TASK on r2SCAN geometries predicts that GaAlAs2 (P-4m2) doped with silicon to 3.4×10²⁰ cm⁻³ (3.12% of the aluminum sites) (ordered alloy, periodic array of neutral dopants, at the undoped r2SCAN lattice, no spin-orbit coupling) (remark: not checked against measurements) has a calculated band gap of the undoped host of 1.992 eV.
DFT-r2SCAN predicts that GaAlAs2 (P-4m2) doped with zinc to 6.8×10²⁰ cm⁻³ (6.25% of the gallium sites) (ordered alloy, periodic array of neutral dopants, at the undoped r2SCAN lattice, no spin-orbit coupling) (remark: not checked against measurements) has a calculated band gap of the undoped host of 1.448 eV.
HSE06 on r2SCAN geometries gives S-doped Ge (Fd-3m, 3.4×10²⁰ cm⁻³, 0.781 at.% substitutional S) (periodic array of neutral dopants, at the undoped r2SCAN lattice, no spin-orbit coupling, conduction band edge taken at L) (remark: not checked against measurements; the band edge that is followed isn't the host's outermost in this method) a calculated band gap of the undoped host of 0.736 eV.
TASK on r2SCAN geometries gives InSb (F-43m) with Te on 6.25% of the Sb sites (9.0×10²⁰ cm⁻³) (periodic array of neutral dopants, at the undoped r2SCAN+rVV10 lattice, no spin-orbit coupling) (remark: not checked against measurements) a calculated band gap of the undoped host of 0.403 eV.
TASK on r2SCAN geometries predicts that Ge (Fd-3m) substitutionally doped with 1.4×10²¹ cm⁻³ Mg (3.12 at.%) (periodic array of neutral dopants, at the undoped r2SCAN lattice, no spin-orbit coupling, conduction band edge taken at L) (remark: not checked against measurements; the band edge that is followed isn't the host's outermost in this method) has a calculated band gap of the undoped host of 0.785 eV.
HSE06 on r2SCAN+rVV10 geometries predicts that 2H-MoSe2 (P63/mmc) with I on 6.25% of the Se sites (2.0×10²¹ cm⁻³) (bulk layered crystal, periodic array of neutral dopants, at the undoped r2SCAN+rVV10 lattice, no spin-orbit coupling) (remark: not checked against measurements) has a calculated band gap of the undoped host of 1.388 eV.
LAK on r2SCAN geometries predicts that InAlP2 (P-4m2) doped with germanium to 3.4×10²⁰ cm⁻³ (3.12% of the aluminum sites) (ordered alloy, periodic array of neutral dopants, at the undoped r2SCAN lattice, no spin-orbit coupling) (remark: not checked against measurements) has a calculated band gap of the undoped host of 2.325 eV.
TASK on r2SCAN geometries gives GaP (F-43m) with Si on 1.56% of the P sites (3.9×10²⁰ cm⁻³) (periodic array of neutral dopants, at the undoped r2SCAN lattice, no spin-orbit coupling) (remark: not checked against measurements) a calculated band gap of the undoped host of 2.368 eV.